First-principles data

* CaNi3B (space group Pm-3m): r2SCAN net magnetization 0.16 μB per atom
* In₃ScNa₂K₂O₈ (space group R3̄m, No. 166): r2SCAN net magnetization 0.00 μB per atom
* Al₄PbBaO₈ (space group Pm, No. 6): r2SCAN net magnetization 0.00 μB per atom
* wurtzite CdSe (space group P63mc): HSE06 net magnetization 0.00 μB per atom
* Ge₆W₈Mo₃As₆Te₆Se₂S₁₄ (space group P3, No. 143): r2SCAN+rVV10 net magnetization 0.00 μB per atom
* diboron trioxide (B₂O₃) (space group Cmcm, No. 63): r2SCAN net magnetization 0.00 μB per atom
* HgSrBaGe (space group P4/nmm, No. 129): r2SCAN net magnetization 0.00 μB per atom
* CdAg₂SiSeS₃ (space group Cm, No. 8): HSE06 net magnetization 0.00 μB per atom
* LiMoN2 (space group R3m): r2SCAN (remark: the magnetic order is undecided) net magnetization 0.07 μB per atom
* AlBiTeO₆ (space group P312, No. 149): r2SCAN net magnetization 0.00 μB per atom
* Ba₃P (space group R3̄m, No. 166): r2SCAN+rVV10 (remark: the magnetic order is undecided) net magnetization 0.00 μB per atom
* trisodium niobate (Na₃NbO₄) (space group P2/c, No. 13): r2SCAN+rVV10 net magnetization 0.00 μB per atom